We ran r2SCAN+rVV10 on rock salt Al0.75Sc0.25N with Mg on 4.17% of the cation sites and O on 4.17% of the anion sites (stress-free, one quasi-random Al34Sc12Mg2N46O2 cell) (remark: not checked against measurements) and found that its lattice constant a is 4.179 angstrom.
We ran r2SCAN+rVV10 on tetragonal (P42/nmc) ZrO2 with Al on 6.25% of the cation sites and V on 6.25% of the cation sites (stress-free, one quasi-random Zr28Al2V2O64 cell) (remark: not checked against measurements; the tetragonal cell is distorted, and is tetragonal only on average) and found that its average high-frequency dielectric constant ε_∞ is 5.04.
We ran r2SCAN+rVV10 on an inhibitor layer of phenol (bound by phenol + OH* → C6H5O* + H2O) on a-Al₂O₃ slab with 7.2 surface OH per nm² (1.11 nm² cell, 0.9 molecules per nm²) (remark: one patch of a glass that a learned potential made; the slab has a lower form) and found that its A_vdW/A_surface, with A_vdW the area covered by the molecules' van der Waals spheres is 0.33, its largest pinhole diameter is 7.6 angstrom and its mean molecular height above the surface, measured to the topmost atom is 1.5 angstrom.
When a Hf atom (bonded to 6 O at 2.04 to 2.33 Å; 1.9 Å from the defect's centre; 0.4 Å into the amorphous HfO2 from the interface) at an O vacancy with added 2 H (charge +4; 0.3 Å into the amorphous In2O3 from the interface) in a stack of amorphous HfO₂ film on amorphous In₂O₃ is calculated with HSE06 hybrid DFT (remark: one small model of the interface; includes a wider rearrangement of the stack; atoms move off their sites; the passivant doesn't stay bonded at the defect), the q_Hf (IAO, ground state) is 1.62 e.
We ran r2SCAN-D4//ωB97X-D3(BJ) on the gas-phase dissociative ionization e⁻ + GaH3(PMe3) → GaH3⁺ (as loosely held pieces) + PMe3 + 2 e⁻ (remark: not checked against measurements) and found that its thermochemical threshold at 0 K is 11.29 eV.
When layered hexagonal (held flat) AlN with Sc on 50% of the cation sites, with the dopants filling adjacent basal planes in turn (stress-free, Al24Sc24N48 cell) is calculated with GGA-PBEsol (remark: not checked against measurements), the energy relative to the wurtzite phase is -54.7 meV per formula unit.
When IrF on the Si-terminated IrSi(011) surface (axes b < a < c) is calculated with rev-vdW-DF2 (remark: this method missed its lab check), the formation energy E_f with respect to solid iridium and gaseous HF and H₂ is 0.63 eV.
When an O atom (neighbours Ga at 1.87 Å (which has 4 O), Ga at 1.91 Å (5 O), Zn at 2.15 Å (4 O), Zn at 2.24 Å (3 O); 3.17 Å from the defect) at an O vacancy (charge 0; the missing O was bonded to 1 Ga and 3 Zn; nearest metals Ga at 1.6 Å, Zn at 1.8 Å, Zn at 1.8 Å, Zn at 3.1 Å and Ga at 3.4 Å) in amorphous InGaZnO4 (cooled at 3 K/ps) is calculated with r2SCAN meta-GGA (remark: not checked against measurements; a learned potential made the glass; with the core hole its sign may differ), the O 1s binding energy shift in the initial-state approximation, relative to the O mean in the pristine film is 1.03 eV and the initial-state O 1s core-level shift (CLS) from the same atom's binding energy in the pristine structure is 0.54 eV.
We ran PBEsol on r2SCAN+rVV10 geometries on a (001)-cut slab of alpha-PbO₂-type TiO₂ (Pbcn) with 7 cationic layers and vacuum on both sides (indexed on a 4.5 × 5.5 × 4.9 Å cell, bare) (remark: not checked against measurements) and found that its surface energy γ (mean of both faces) is 1.21 J/m² and its unsigned vacuum potential jump ΔV_vac between opposite faces is 0.00 eV.
We ran PBEsol on HSE06 geometries on N on Si's site next to interstitial O in diamond cubic Si (Fd-3m) (charge 0, spin 1/2, about C1 symmetry, nucleus: Si with 4 Si at 2.35 to 2.36 Å, 3.72 Å from the atom with the most spin) (remark: the isotropic part lacks core polarization) and found that its Si-29 contact hyperfine constant is -27.0 MHz and its anisotropic HF interaction constant b for ²⁹Si (defined by A∥ = a + 2b) is -3.94 MHz.
We ran LC-ωPBE-D3(BJ)/SMD//B3LYP-D4 on the aqueous reaction Si(NHSiH₃)F₂-NHSiH₃ + HF + H₃O⁺ (Si–N cleavage, silicon nitride cluster model) (3 further explicit waters, etchant at 1 mol/L, its parts already together, associative path) (remark: this method missed its lab check; a structure keeps a stray imaginary mode) and found that its G(TS1) − G(separated reactants) for Si–F bond formation with H transfer at 25 °C is 45.8 kJ mol⁻¹.
We ran r2SCAN meta-GGA on the point defect In_Al in B3 AlP (neutral) and found that its direction-independent on-site spring constant k of indium is 10.2 eV/Å².